First-principles data

DFT (PBEsol) gives the (0001) surface of Ni3In2Se2 (R-3m) (no spin) a surface energy per unit area of 0.55 J/m2.
phonons alone in PBEsol, with the spins held in order, at 300 K gives Co$_{4}$Ge$_{2}$MnV (I4$_{1}$/amd, tetragonal) a ρ$_{ph}$(300 K) of 207.81 uOhm cm and an electronic mean free path ℓ (300 K, phonon scattering only) of 2.3 nm.
r2SCAN+rVV10 gives AgS$_{2}$Y (P$\bar{3}$m1, trigonal) a mean atomic volume of 21.2 Å³ per atom.
r2SCAN, from the optical spectrum gives KLa$_{3}$SrTe$_{10}$ (I4mm, tetragonal) a free-carrier plasma frequency ω$_{p}$ of 4.90 eV.
r2SCAN+rVV10 gives K$_{2}$SnTe$_{4}$Zn (I$\bar{4}$2m, tetragonal) a mean atomic volume of 32.6 Å³ per atom.
DFT (PBEsol) gives Pr2MgSn4 (Pnma) a bulk modulus B$_{0}$ of 59 GPa.
Boltzmann equation in PET-MAD, on a structure that the potential relaxed and DFT didn't predicts that O$_{3}$PaRb (Pm$\bar{3}$m, cubic) (temperature: 300) has a wave-like tunneling fraction of κ$_{L}$ at 300 K from the Boltzmann transport equation with a machine learning potential of 8.52 %, a relative weight of the four-phonon channel in the scattering of phonons that carry heat, from MLIP-based Boltzmann transport at 300 K of 21.4 %, a phonon mean free path at 50% cumulative lattice thermal conductivity at 300 K (BTE, machine-learning potential) of 7.7 nm, a BTE-calculated a-axis lattice thermal conductivity κ$_{L}$ at T = 300 K using a machine learning potential (MLP) of 4.00 W/m-K, a b-axis lattice thermal conductivity at 300 K (machine-learned interatomic potential, phonon BTE) of 4.00 W/m-K and a lattice thermal conductivity κ$_{L}$ in the c direction at 300 K from the phonon BTE with a machine learning interatomic potential of 4.00 W/m-K.
r2SCAN meta-GGA predicts that B$_{6}$MgSc$_{2}$ (Pbam, orthorhombic) has a formation energy of -0.61 eV atom⁻¹.
HSE06 hybrid DFT predicts that InZrF5 (Cmce) (wavelength: 193) has a birefringence at 193 nm from the HSE06 band structure of 1.276.
r2SCAN, from the optical spectrum predicts that As$_{2}$S$_{4}$Tm$_{5}$ (P2/m, monoclinic) (wavelength: 1064, thickness: 10) has a free-carrier plasma frequency ω$_{p}$ of 3.13 eV.
r2SCAN+U gives GaMoO3 (P63/mmc) a bulk modulus B$_{0}$ of 211 GPa.
r2SCAN meta-GGA predicts that AlCu$_{2}$GaSe$_{4}$ (Pc, monoclinic) has an elastic shear modulus of 31 GPa and an elastic modulus of 82 GPa.
r2SCAN meta-GGA gives Mn2Ru(CN)6 (P-31m) a net magnetic moment μ of 0.00 μB/atom.
r2SCAN meta-GGA gives GdH$_{2}$O$_{2}$Y (P$\bar{4}$m2, tetragonal) (temperature: 300) a four-phonon contribution to the total scattering rate of heat-carrying phonons at 300 K (BTE, r2SCAN) of 3.8 % and a cutoff MFP giving half of the total lattice thermal conductivity at 300 K by the BTE with the r2SCAN meta-GGA of 184.1 nm.
r2SCAN meta-GGA predicts that the (001) surface of Ag$_{2}$CdS$_{4}$Si (I$\bar{4}$2m, tetragonal) has a surface energy per unit area of 0.34 J/m2.
r2SCAN+U predicts that Ba2LaFeO6 (Fm-3m) has a density of 6.33 g/cm^3 and a ΔE vs. competing phases of 39 meV/atom.
r2SCAN meta-GGA gives O$_{8}$SiSn$_{6}$ (F$\bar{4}$3m, cubic) a density of 5.19 g/cm^3, a ΔE vs. competing phases of 54 meV/atom and a cohesive energy of 4.80 eV atom⁻¹.
HSE06 hybrid DFT gives RbSiAsTe (P63mc) a calculated minimum direct band gap of 2.34 eV.
phonons at Γ and the response to a field (r2SCAN+rVV10) predicts that Hf$_{3}$Se$_{4}$Te$_{2}$ (P31m, trigonal) (temperature: 300, carriers: electrons, doping: 19) has a zero-frequency dielectric constant ε(0) given to AMSET of 34.0 and a ħω_po of 23 meV.
r2SCAN meta-GGA gives As$_{4}$PdSi$_{3}$ (I$\bar{4}$2m, tetragonal) a calculated bandgap energy of 0.00 eV.
r2SCAN+U predicts that F$_{5}$FeMn (C2/c, monoclinic) has an elastic shear modulus of 31 GPa and an elastic modulus of 84 GPa.
HSEsol gives Rh2SiAs2Te (P21) a calculated bandgap energy of 0.92 eV.
r2SCAN+rVV10 gives Ga$_{2}$SnTe (I$\bar{4}$2d, tetragonal) a formation energy of -0.17 eV atom⁻¹.
r2SCAN+rVV10 predicts that In4GaN5 (Cmc21) has a density of 6.86 g/cm^3, a ΔE vs. competing phases of 15 meV/atom and a cohesive energy of 4.01 eV atom⁻¹.
r2SCAN meta-GGA gives Ag$_{6}$Al$_{4}$Ge$_{2}$O$_{12}$Sr (C2/m, monoclinic) a ρ × λ of 51.7 10⁻¹⁶ Ω m², a best-axis ρλ product of 34.4 10⁻¹⁶ Ω m² and a signed spin polarisation of the current (majority +, minority −) of 0.00 %.
In the lab, Bi2O3 (phase not stated) shows a band gap of 2.8 eV (n-type electrode). r2SCANh gives HP-Bi$_{2}$O$_{3}$ a calculated bandgap energy of 2.76 eV.
r2SCAN+U gives the (001) surface of Co$_{2}$NiO$_{6}$Sr (Cmcm, orthorhombic) (treated as non-magnetic) an ionization potential (IP) of 2.08 eV.
r2SCAN meta-GGA gives the (10-14) surface of ScIn(BO3)2 (R-3) an ionization potential (IP) of 7.07 eV.
In experiments on HfN (Fm-3m), the superconducting temperature is 6.6 K (cubic, combustion-synthesized powder). isotropic Eliashberg theory in r2SCAN gives rock-salt HfN an isotropic Eliashberg T$_{c}$ of 13.1 K.
r2SCAN meta-GGA predicts that the (101) surface of I$_{2}$Mg (P4$_{2}$/mnm, tetragonal) has a surface energy per unit area of 0.08 J/m2.
r2SCAN+rVV10 predicts that HgS (C2/c) has a net magnetic moment μ of 0.00 μB/atom.
AMSET without the carriers' screening of phonons (r2SCAN's bands fitted to HSE06's, with spin-orbit coupling) gives Li$_{3}$NbP$_{4}$Sr$_{2}$ (P$\bar{3}$m1, trigonal) (temperature: 900, bands: hse06, carriers: holes, doping: 19) a S (AMSET, p = 10¹⁹ cm⁻³, T = 900 K) of 436 uV/K, a maximum p-type power factor at 900 K from AMSET of 7.1 μW/(cm K²), a (S²σ)_max for hole doping along the highest-PF axis (AMSET, T = 900 K) of 7.9 μW/(cm K²), an AMSET p-type PF_best/PF_worst at 900 K and the optimal doping for the best axis of 1.2 and a maximum p-type thermoelectric figure of merit at 900 K (assumed κ$_{L}$) of 0.51.